r2SCAN+rVV10 predicts that silicon-doped tetragonal-phase Hf0.5Zr0.5O2 (P42/nmc), doping level 6.25% of cation sites (clamped to the polar phase's (001) plane at -2% biaxial strain, in its own lowest orientation, one quasi-random Hf15Zr15Si2O64 cell) (remark: the tetragonal cell is distorted, and is tetragonal only on average) has a density of 7.985 g/cm³ and an effective polar phonon frequency of 288 cm-1.

PBEsol on r2SCAN+rVV10 geometries gives a t-HfO2 (001) slab in vacuum (P42/nmc, 6 cation layers) (indexed on a 3.6 × 3.6 × 5.2 Å cell, with 4 H2O taken up on each face per 25 Å² cell) (remark: not checked against measurements; the film left that phase as it relaxed, and what it became depends on the search; some molecules are loosely bound and turn easily; sensitive to the arrangement of H) a magnitude of the difference between its faces' vacuum levels of 1.27 eV.

r2SCAN ΔSCF on r2SCAN+rVV10 geometries gives a C atom (in C4H10Al; bonded to 3 H and C; one of 2 alike) of reacted AlEt3 (split into C4H10Al (on Si) and C2H5 (on Si)) on Si(100)-p(2×2) (clean, buckled dimers) (coverage 0.85 per nm²) (remark: not checked against measurements; other products may be lower) a core-level C 1s binding-energy shift (relative to C bonded to 3 H and C in gaseous AlEt3) of -0.93 eV, an initial-state part of the C 1s shift (relative to C bonded to 3 H and C in gaseous AlEt3) of 0.41 eV and a final-state (screening) part of the C 1s shift (relative to C bonded to 3 H and C in gaseous AlEt3) of -1.34 eV.

transition-state theory on r2SCAN+rVV10 predicts that (cyclopentadienyl)tris(dimethylamido)hafnium adsorbed on 0.50 ML O/W(110) in the (2×1) phase (3-fold hollow sites) (1.13 nm² cell, gas at 10 Pa) (remark: not checked against measurements; crowded by its periodic images) has a log10 of the equilibrium fractional coverage by the intact molecule, ignoring reactions (250 °C) of -2.2.

ωB97M-V/SMD//B3LYP-D4 with 12 explicit outer waters and a learned potential's vibrations predicts that the aqueous conversion of [Mg(HO2)(OH)(H2O)4] (octahedral, singlet, ligand bound by 1 O, protonated at O) to [Mg(H2O2)(OH)2(H2O)2] (trigonal bipyramidal, singlet, ligand bound by 1 OH, protonated at O and coordinated O) (balanced by liquid water; ligand, in any protonation state: peroxide) (remark: not checked against measurements; unsure by about 10 kJ/mol) has a standard Gibbs energy change at 25 °C of 25.0 kJ/mol.

rev-vdW-DF2//r2SCAN+rVV10 gives the reaction HfCp2Me2 → Hf(C5H5)2Me* + Me* (HfCp2Me2 = bis(cyclopentadienyl)dimethylhafnium) on amorphous Ta2O5 surface with an OH density of 4.7 nm⁻² (1.27 nm² cell) (remark: r2SCAN+rVV10 missed its lab check on barriers; one patch of a glass that a learned potential made; the slab has a lower form) an activation barrier (from the adsorbed state) of 0.72 eV and a transition-state energy (relative to the separated reactants) of -0.43 eV.

ωB97M(2)//PBE0-D3(BJ) predicts that the gas-phase reaction AlMe2(acac) → AlMe(acac) + Me (acac: acetylacetonato) (remark: not checked against measurements) has a bond dissociation enthalpy at 298 K of 372.8 kJ/mol.

LAK on r2SCAN geometries gives a Ga atom (bonded to 4 O at 1.84 to 1.90 Å) in amorphous InGaZnO4 (defect-free, quenched sample 4) (remark: such values missed their lab check; a learned potential made the glass) a quadrupole coupling C_Q of ⁷¹Ga of -19.4 MHz.

PBEsol on rescaled r2SCAN geometries gives an unsupported 0.75-nm-thick nanosheet with (111) faces, made of Al1 Mo3 (Pm-3n, no. 223) (11 atomic layers, both faces Al-terminated) (remark: not checked against measurements) an excess energy over the bulk crystal (0 K, surplus atoms referred to Al metal) of 0.768 eV/atom and an excess energy per nominal surface area (0 K, surplus atoms referred to Al metal) of 3.08 J/m².

LAK on r2SCAN geometries gives an O atom (bonded to 1 In, 1 Ga and 1 Zn; 3.30 Å from the defect) at an O vacancy holding one H (charge -1; as H on metal; the missing O was bonded to 1 In, 1 Ga and 2 Zn; nearest metals Zn at 2.1 Å, In at 2.3 Å, Zn at 2.3 Å, Ga at 2.5 Å and Ga at 3.4 Å) in In-Ga-Zn oxide (amorphous, 1:1:2 metal atomic ratio) (remark: such values missed their lab check; a learned potential made the glass; metals trap two of the electrons, and in HSE06 such forms are almost never as stable as charge +1; includes a lasting rearrangement of the glass) a quadrupole coupling C_Q of ¹⁷O of -2.96 MHz.

HSE06 on r2SCAN geometries predicts that an In atom (neighbours O at 2.08, 2.09, 2.10, 2.31, 2.44 and 2.61 Å; nearest metal Ga at 3.11 Å; 6.82 Å from the defect) at an O vacancy holding one H (charge 0; as H on metal; the missing O was bonded to 3 Ga; nearest metals Ga at 1.6 Å, Ga at 1.9 Å, Ga at 2.3 Å, Ga at 3.4 Å and Ga at 3.6 Å) in amorphous In-Ga oxide (In:Ga = 1:5) (remark: a learned potential made the glass; this form is never the stable one in HSE06) has a net s spin on the atom (in its PAW sphere) of 0.002 electrons, a net p spin on the atom (in its PAW sphere) of 0.001 electrons and a net d spin on the atom (in its PAW sphere) of 0.000 electrons.

LAK predicts that PdBi2 (I4/mmm) (r2SCAN structure) (remark: without dispersion, so weakly bound layers or chains may lie too far apart; the lattice has imaginary phonons at 295 K in one or more functionals) has a product ρλ of resistivity and mean free path (constant mean free path, along a) of 11.5 ×10⁻¹⁶ Ω m², a product ρλ of resistivity and mean free path (constant mean free path, along c) of 15.1 ×10⁻¹⁶ Ω m² and a product ρλ of resistivity and mean free path (constant mean free path, from the conductivity's mean over directions) of 12.5 ×10⁻¹⁶ Ω m².

HSE gives hydrogen interstitial in a-In2O3 (mean over 6 sites with 2 In around the hydroxyl's O, Fermi level at the conduction band minimum, against ½H2) (remark: a learned potential made the glass; not checked against measurements) a formation energy (charge +1) of -1.45 eV.

r2SCAN+rVV10 gives ZrO2 (polar orthorhombic Pca2₁) doped with Mg on 9.38% of the cation sublattice and charge-balanced by vacancies on 4.69% of O sites (stress-free, one quasi-random Zr29Mg3O61 cell, single domain, axis 1 the long one and 3 along the polarization as counted from fluorite) (remark: a more distorted form of the stress-free polar phase is lower; functionals disagree widely) a clamped-ion piezoelectric constant e33 of 0.50 C/m² and an internal-strain part of the piezoelectric constant e33 of -0.93 C/m².

optB88-vdW//rev-vdW-DF2 gives ring-C6 adsorbed on Ir(211) (ring-C6: a ring of bare carbon atoms) (remark: the same calculation in rev-vdW-DF2 missed its lab check) a formation energy (against CH4(g) and H2(g)) of 10.81 eV.

HSE06+D3(BJ) predicts that a Se vacancy with added N near the interface of amorphous HfO2 on monolayer WSe2 (1.6 Å into the monolayer WSe2 from interface 1) (remark: one site in one model) has a net spin moment (charge state 0) of 1 μB, a length of the N atom's shortest bond, to W (charge state 0) of 1.996 Å, an intrinsic atomic orbital (IAO) charge of the N atom (charge state 0) of -0.69 e and a largest Hirshfeld spin of one atom, on N (charge state 0) of 0.23 μB.

r2SCAN on r2SCAN+rVV10 geometries gives a C atom (bonded to 3 H and C; one of 2 alike) of gaseous 2,3-dimethyl-1,3-butadiene (dmbd) (isolated molecule) a Bader charge of C (ground state) of 0.01 e and a Bader charge of C (with the core hole, counting its charge) of -1.14 e.

rev-vdW-DF2//r2SCAN+rVV10 gives the reaction PH2C(CH3)3(g) → PHC(CH3)3* + H* (dissociative adsorption; PHC(CH3)3 goes to the In atom and H to the P atom) at the two atoms of one dimer (bare In and bare P) on clean InP(001)-2×4 with mixed dimers (2.77 nm² cell) (remark: not checked against measurements) an adsorption energy before reaction (negative if bound) of -0.86 eV and a reaction energy (from the separated reactants to the product) of -0.73 eV.

r²SCAN gives H bound to the C vacancy in C1 Ti1 (Fm-3m, no. 225) (H next to 6 Ti) a Bader charge of H of -0.69 e and a Bader volume of H of 7.6 Å³.

r²SCAN predicts that polar orthorhombic ZrO2 doped with 6.25% Y (cation-site basis) with both compensating (1.56%) and uncompensated (3.12%) vacancies on the O sites (stress-free, one quasi-random Zr30Y2O61 cell, single domain, axis 1 the long one and 3 along the polarization as counted from fluorite) (remark: not checked against measurements) has a piezoelectric constant d33 of -2.9 pm/V, a piezoelectric constant d31 of -1.7 pm/V, a piezoelectric constant d32 of -2.7 pm/V, a piezoelectric constant d15 of -2.1 pm/V, a piezoelectric constant d24 of 9.2 pm/V and a piezoelectric constant d33,f of a clamped film (along c) of -4.29 pm/V.

optB86b-vdW gives parallel-stacked bilayer H-MoTe2 (AbA BcB) (at +4% biaxial strain, sites lettered from the bottom, anions in capitals) (remark: not checked against measurements) a valence band maximum relative to the vacuum above of -4.792 eV and a conduction band minimum relative to the vacuum above of -4.442 eV.

rev-vdW-DF2 predicts that SiH4* decomposition to SiH3* + H* over Ni/Si-terminated NiSi(111) with 2.6 atoms/nm² of predeposited silicon (1.16 nm² cell) has a Si-H distance in the transition state (breaking bond) of 1.75 Å, a magnitude of the transition state's imaginary frequency (rigid slab) of 165 cm-1, a net Bader charge on the adsorbate in the transition state of -0.02 e and a zero-point correction to the forward barrier of -0.03 eV.

harmonic transition-state theory on RPBE//rev-vdW-DF2 gives CH3CO(ads) → CH3(ads) + CO(ads) on Mo(321) a log10 of the forward rate constant in s⁻¹ (200 °C) of 2.0, a log10 of the forward rate constant in s⁻¹ (300 °C) of 4.0, a log10 of the forward rate constant in s⁻¹ (400 °C) of 5.5 and a log10 of the backward rate constant in s⁻¹ (300 °C, per site at unit coverages) of -0.9.

r2SCAN with HSE06 band edges predicts that Hf incorporated on the Al sublattice in ordered Sc0.125Al0.875N (Cm, no. 8) (an ordered alloy, on the 2a site with 4 N neighbours at a mean 1.91 Å) (remark: a further charge may be stable; this method missed its lab check) has a highest stable charge of 1 e and a lowest stable charge of 0.00 e.